First-principles data

## In4GaN4Sb in R3m
r2SCAN+D3(BJ) results
formation energy: -0.09 eV per atom